{"compound": "an O vacancy in amorphous InGaZnO4 of low density (4.75 g/cm³)", "system": "168-atom sample no. 8", "method": "r2SCAN + transition-state theory", "remark": "a learned potential made the glass; not checked against measurements; corrected for the glass's own relaxation; a lower path may be missing", "log10 of the defect's diffusivity in cm²/s (charge +2, at 100 °C)": -20.0, "log10 of the defect's diffusivity in cm²/s (charge +2, at 200 °C)": -16.3, "log10 of the defect's diffusivity in cm²/s (charge +2, at 300 °C)": -13.9, "log10 of the defect's diffusivity in cm²/s (charge +2, at 400 °C)": -12.3}
{"compound": "H interstitial in amorphous In-W-O (In:W = 5:1)", "system": "average of all samples", "method": "HSE06 (relaxed in HSE06) + transition-state theory with r2SCAN prefactors", "remark": "a learned potential made the glass; the activation energy is too high, to judge by measurements on In-Ga-Zn oxides", "log10 of the defect's diffusivity in cm²/s (charge +1, at 100 °C)": -18.8, "log10 of the defect's diffusivity in cm²/s (charge +1, at 200 °C)": -15.1, "log10 of the defect's diffusivity in cm²/s (charge +1, at 300 °C)": -12.6, "log10 of the defect's diffusivity in cm²/s (charge +1, at 400 °C)": -10.9}